Calculated properties

RbLaMn₄As₄ (C2/m) was studied in PBE, where its formation energy per atom equals -0.54 eV atom⁻¹.
Within PBE+U+D3, NaCu₃OS (R3m) (remark: doubtful) is found to have a directionally averaged hole effective mass (harmonic mean) of 1.824 mₑ.
Hf₄SnGeSi₂O₁₆ (P-4m2) (+1.5% biaxial strain in the (001) plane, other dimensions held) was studied in PBE, where its mean nearest-neighbour distance equals 1.823 Å, its minimum first-shell coordination distance d_min of Si equals 1.657 Å and its longest Si bond length in the first coordination shell equals 1.666 Å.
Measurements on unstrained B6P (R-3m) find a band gap of 3.3 eV (300 K, indirect). Within HSE06, boron subphosphide (R-3m) (+0.5% uniaxial strain along [0001]) is found to have a calculated VBM–CBM gap of 3.22 eV.